Simulation summary

Within HSE06 hybrid DFT, interstitial H near the interface of amorphous La2O3 on amorphous SiO2 (4.0 Å into the amorphous La2O3 from interface 1, bonded to 1 O at charge +2, bonded to 2 La at charge -1) (remark: one site in one model; a metastable level; the H stays a proton, with its electrons on the stack's own atoms; a charge may be bound only by the small cell; its depth differs with its charge; this method missed its lab check; includes rebonding) is found to have a vertical level above valence band of amorphous La2O3 (charge -1 to 0) of -0.05 eV, a relaxation energy after the vertical transition (charge -1 to 0) of 2.39 eV and a mass-weighted displacement ΔQ between the charge states (0/-1) of 7.9 amu^½ Å.